Simulation summary

## α-cristobalite SiO2(101) with 4.9 single silanols per nm², band of the Si-O stretch of OH bonded to Si (mixed with the bend of OH bonded to Si; motion of the slab's own bonds; the lower in wavenumber of 2 such; 2 modes per cell) at the reacting site before the step O-MoCl4* + H2O → O-MoCl3(OH)* + HCl (earlier: MoCl5 binds at O-H and loses Cl as HCl), 1.6 nm² cell
DFT-PBEsol results
remark: such values missed their lab check in r2SCAN+rVV10
intensity-weighted band centre (harmonic): 893 cm⁻¹

## monoclinic hafnium dioxide, Nb_Hf–N_i, charge +4, C1 symmetry, local vibrational mode: the highest of 2
RPBE at r2SCAN's lattice results
remark: its lab check passed, but had no case like this
ω_harm: 981 cm⁻¹

## NH2/NH-terminated amorphous Si3N4 (4.3 NH2/nm², 4.3 NH/nm²), band of the Si-N stretch of NH2 bonded to Si (mixed with the motion of the slab's own bonds; wag of NH2 bonded to Si; 6 modes per cell), cell area 1.2 nm²
DFT-PBEsol results
remark: such values missed their lab check in r2SCAN+rVV10; one small patch, and a learned potential made the glass
intensity-weighted band centre (harmonic): 790 cm⁻¹

## otherwise H-covered Si(001)-2×1, band of the Sn-Si stretch of SiH2 bonded to Cl and Sn (one mode per cell) at the reacting site after the step SiH2Cl2(g) → SiH2Cl* + Cl* (at the two atoms of one dimer (bare Si and bare Sn)), 2.4 nm² cell
rev-vdW-DF2 results
remark: the product may have lower forms
harmonic vibrational wavenumber ν̃: 288 cm⁻¹

## 4H-carborundum (space group P63mc, hexagonal), C_Si–F_C, 4H polytype, charge +3, Cs symmetry, local vibrational mode: the highest of 2
DFT-r2SCAN results
ω_harm: 1020 cm⁻¹
harmonic vibrational wavenumber after ¹²C → ¹³C isotopic substitution of the defect's C: 1000 cm⁻¹